Computed values

dissociative electron attachment to gas-phase IrOF3 yielding IrF3⁻ + O | B2GP-PLYP-D3(BJ)//ωB97X-D3(BJ) (remark: not checked against measurements; a ground state's spin is unsure) | 0 K thermochemical threshold energy 1.41 eV
gas-phase reaction [Sr(acac)2]2 → 2 Sr(acac)2, acac: acetylacetonato | a collision-limit estimate on r2SCAN-D4//PBE0-D3(BJ) (remark: not checked against measurements) | upper limit of log10 k∞ (k∞ in s⁻¹) at 200 °C 0.3 | upper limit of log10 k∞ (k∞ in s⁻¹) at 300 °C 3.6 | upper limit of log10 k∞ (k∞ in s⁻¹) at 400 °C 5.9
CuAu-ordered Ga0.5Al0.5As, B replacing As, ordered phase of the alloy | DD-RSH-CAM (remark: may be too deep) | (0/-) charge transition level above the VBM 0.37 eV | (0/-) charge transition level below the CBM 1.67 eV | (-/2-) charge transition level above the VBM 0.66 eV | (-/2-) charge transition level below the CBM 1.37 eV
an O vacancy near the interface of amorphous Al2O3 on amorphous InGa3Zn2O8, 2.6 Å into the amorphous InGa3Zn2O8 from interface 1, at a site bonded to 1 Ga + 2 Zn, Fermi level at the VBM of amorphous InGa3Zn2O8, against O2 molecules | DFT-HSE06 (remark: one site in one model; includes a wider rearrangement of the stack; not converged with the cell's size; a lower structure may be missing; not checked against measurements) | formation energy, charge state +2 -1.98 eV